{"formula": "GaTlSSe", "sg": "P3m1", "case": "two-dimensional (2D) nanosheet, 1 layer", "xc": "SevenNet-0+D3(BJ) (machine-learned potential)", "cleavage energy [J m-2]": 0.41}
{"formula": "Bi2Sb4Se3Te6", "sg": "C2/m", "case": "two-dimensional (2D) nanosheet, 2 layers", "xc": "PBE+D3(BJ)", "cleavage energy [J m-2]": 0.43}
{"formula": "3R-MoTe2", "sg": "R3m", "case": "two-dimensional (2D) nanosheet, 3 layers", "xc": "LDA", "cleavage energy [J m-2]": 0.24}
{"formula": "4Hb-TaSe2", "sg": "P63/mmc", "case": "two-dimensional (2D) nanosheet, 3 layers", "xc": "LDA", "remark": "doubtful", "cleavage energy [J m-2]": 0.47}